First-principles data

a-InGaO (In:Ga = 1:2), 24 In atoms, defect-free, quenched sample 3 / r2SCAN (remark: not checked against measurements; a learned potential made the glass) / average initial-state In 1s binding energy shift of the 9 atoms coordinated by 5 O, relative to the average over all In atoms: 0.05 eV / average initial-state In 1s binding energy shift of the 14 atoms coordinated by 6 O, relative to the average over all In atoms: -0.03 eV